Calculated properties

| formula | space group | case | functional | remark | result |
|---|---|---|---|---|---|
| PbCdSSe | R3m | Bi substituting for Pb, 1 in 7 | MACE-MPA-0 (machine-learned potential) | - | energy of substitution 0.32 eV |
| cubic Laves phase YAl2 | - | zirconium replacing yttrium (ZrY), 1 in 8 | DFT (r2SCAN) | - | energy of substitution 0.21 eV |
| Sc3InAlN5 | R3m | O substituting for N (site 5 of 5), 6.67% O | DFT (PBEsol) | - | lattice parameter a 3.133 Å; unit-cell parameter c 38.46 Å; ⟨d⟩ from the doped site to its 6 NNs 2.281 Å; relative change in mean atomic volume -0.065 % |
| ZnNi3O4 | Pm-3m, No. 221 | - | DFT (r2SCAN) | not the ground state; doubtful | enthalpy of formation -1.22 eV per atom |
| NiCu3 | C2/m, No. 12 | - | DFT (r2SCAN) | - | mean atomic volume 11.1 Å³ per atom |
| WMoO6 | Pmn21 | sheet, 2 layers | rVV10 | - | ionisation energy 8.85 eV |
| HfMoN2 | P-6m2, No. 187 | neutral vacancy on the molybdenum sublattice (VMo), 32-atom cell | DFT (r2SCAN) | - | D(E) averaged from about 0.4 eV below to about 0.4 eV above E_F 0.446 states/eV per atom |
| MgZn2S2Se | P3m1 | - | DFT (PBEsol) | - | lowest ω_opt(Γ) (< 0 if imaginary) 49.83 1/cm |
| MgHgSeTe | R3m, No. 160 | - | DFT (r2SCAN) | - | enthalpy of formation -0.74 eV per atom |
| SnGeO4 | P-421m | (001) surface, 18.3 Å film | DFT (PBEsol) | - | γ_surf 2.35 J/m² |
| AlVO4 | P63mc, No. 186 | - | hybrid DFT (HSE06) | - | calculated largest spacing between adjacent energy levels near the Fermi level 4.758 eV; calculated energy of the lowest unoccupied state relative to the highest occupied state 4.758 eV |
| chalcopyrite AgAlSe2 | I-42d | (110) surface, 8.4 Å film | DFT (PBEsol) | - | conduction band minimum below the vacuum level 4.05 eV |
| (110) B1 RbH surface | - | 10.5 Å film | revPBE+D3(BJ) | - | ionisation energy 2.72 eV |
| Si3GeC2O4 | C2, No. 5 | - | PBE+D3(BJ) | - | compression modulus 73 GPa |
| cubic Na3Bi | - | neutral vacancy on the bismuth sublattice (VBi), 32-atom cell | TPSS | - | net spin magnetisation per cell 1 μ_B; largest atomic spin magnetic moment 0.009 μ_B |
| ZnCdHg2S4 | P-42m, No. 111 | - | MACE-MPA-0 (machine-learned potential) | - | polycrystalline transverse sound velocity 1.749 km s⁻¹; Debye temperature from elastic constants 200.2 K |